DFT results

RPBE//r2SCAN+rVV10 gives the etch step Cl2(g) → Cl (on a further Si) + Cl (on the site's own Si and its neighbour Si), with the surface's Si-Si parted (the first reaction of Cl2 near the Si-H end group's bond of (*Si)2(*SiH)SiH) on Si(100)-(2×1) slab fully H-capped at the dimers, one H per dimer atom (periodic surface cell, 1.18 nm² in area) (remark: not checked against measurements) an E_ads of the reactant prior to reaction (more negative = stronger binding) of 0.10 eV and an energy of the product relative to the separated reactants of -0.77 eV.
rev-vdW-DF2//r2SCAN+rVV10 predicts that the etch step (*N)2HfF2 + H2O(g) → (*N)HfF2(OH) + *NH (H2O breaking the Hf-N back bond; once the site has reacted with 1 HF; Hf in place of the reacting Si atom; the site also has a dative bond to *NH; the site also has a dative bond to *NH2) on β-Si3N4(0001) with NH2 and NH coverages of 6.0 and 6.0 nm⁻² (simulation box with 1.50 nm² in-plane area) (remark: not checked against measurements) has an E_ads = E(surface + reactant) − E(surface) − E(reactant) of -0.58 eV and an energy change on forming the product from the separated reactants of -0.92 eV.